Formula, Symmetry, System, Method, Result
Fe3B, I-42m, -3.6% biaxial strain in the (100) plane, PBEsol+DMFT, maximum dynamically screened moment of a d shell in the paramagnetic state 0.928 μ_B; largest instantaneous d-electron local moment 1.960 μ_B; quasiparticle mass renormalisation 2.067
tetragonal Pt8Sn, #139, +1.6% biaxial strain in the (110) plane, PBEsol, mean atomic volume 15.6 Å3/atom
rhombohedral Nb4W2CoAg, #166, on the lattice of Nb4W2CoCu, r²SCAN, density of electronic states g(E) within roughly 0.2 eV on either side of the Fermi level 0.642 states/eV per atom; spin polarisation in the vicinity of the Fermi level 20.27 %; largest local spin magnetic moment μ_spin 1.603 μ_B
tetragonal HfCoC2, #129, -, HSE06, calculated band gap 0.00 eV